r²SCAN gives S trapped at a vacancy of Al in TiAl3 (I4/mmm) (the lowest of the inequivalent Al sites, S next to 4 Ti and 8 Al) a nearest S–Ti separation of 2.47 Å, a nearest S–Al separation of 2.96 Å and a d(S–V_Al) with the vacancy at the nearest ideal Al site of 0.00 Å.
r²SCAN predicts that the S interstitial in TiC (titanium monocarbide) (Fm-3m) (most stable site, S takes a site of C and pushes that atom out, S next to 6 Ti, host C displaced off the lattice sites) has a nearest S–Ti separation of 2.31 Å and a d(S–V_C) with the vacancy at the nearest ideal C site of 0.04 Å.